Calculated properties

With HSE06@PBE, we obtain for the (001) surface of stishovite (SiO2) (P42/mnm) (5.4 Å film) an ionization potential of 9.37 eV. In experiments on SiO2 (amorphous), the ionisation energy is 9.4 eV.

With r²SCAN, we obtain for rock-salt SrS a calculated widest gap near the Fermi level of 2.922 eV and a calculated gap between filled and empty levels of 2.922 eV. In experiments on SrS (Fm-3m), the band gap is 4.3 eV (rock salt, indirect).

With r²SCAN, we obtain for a (112̄0) slab of Ga₂AlAsSb₂ (P3m1) (film thickness 6.4 Å) a surface energy of 0.62 J/m².

Calculations on the point defect I_Te (site 4 of 4) in MoSTe (P3m1) (8.33% I-doped) with PBE+D3(BJ) yield a lattice constant a of 3.316 Å, a lattice constant c of 25.82 Å, a mean distance from the doped site to its 3 nearest neighbours of 2.739 Å and a change in volume per atom of 0.153 %.

With PW91, we obtain for CuSn₅O₆ (copper tin oxide) (P4mm) (remark: doubtful) a density of states within about 0.4 eV of the Fermi level of 0.139 states/eV per atom.

With rSCAN, we obtain for C15 TiCo2 (Fd-3m) a density of states within about 0.4 eV of the Fermi level of 1.298 states/eV per atom.

With LDA, we obtain for a two-dimensional crystal of SiTe₂ (P3̄m1) (3-layer) a cleavage energy of 0.20 J/m².

With HSE06, we obtain for HfSiO4 (P21) a calculated widest gap near the Fermi level of 6.298 eV and a calculated gap between filled and empty levels of 6.298 eV. Experiment gives HfSiO4 (amorphous) a band gap of 6.0 eV.